Computed values

With HSE06 on r²SCAN geometries, we obtain for a Zn atom (neighbours O at 1.91, 1.93, 1.96 and 2.00 Å; nearest metal Zn at 2.96 Å; 6.22 Å from the defect) at interstitial H (charge 0; as H on metal; nearest metals Zn at 1.6 Å, In at 2.0 Å, Zn at 2.5 Å, Zn at 2.7 Å and Ga at 3.0 Å) in a-InGaZnO$_{4}$ (remark: a learned potential made the glass; the structure isn't a minimum in HSE06; this form is never the stable one in HSE06) a s-orbital spin population in the atom's PAW sphere of 0.000 electrons, a p component of the local spin magnetization in the PAW sphere of 0.000 electrons and a local d spin magnetization in the PAW sphere of 0.001 electrons.